DFT results

We ran ωB97M-V/SMD//B3LYP-D4 on the first transition state in the aqueous cleavage of the Sn-O bond of Sn(OH)3-OIn(OH)2(H2O) (a cluster model of an oxide of In, Ga, Zn or Sn, such as IGZO or ITO) by F⁻ (3 further explicit waters, etchant at 1 mol/L, a path on which the metal first binds the new group; at this point: Sn-F forms) and found that its Wiberg bond order between the central Sn and the leaving O is 0.47 and its Wiberg bond index of the forming Sn–F bond is 0.05.
When the first transition state in the aqueous cleavage of the Sn-O bond of Sn(OH)3-OSn(OH)3 (a cluster model of SnO2) by H2PO4⁻ (3 further explicit waters, etchant at 1 mol/L, a path on which the metal first binds the new group; at this point: Sn-O forms) is calculated with ωB97M-V/SMD//B3LYP-D4, the Wiberg bond index of the forming Sn–O bond is 0.04.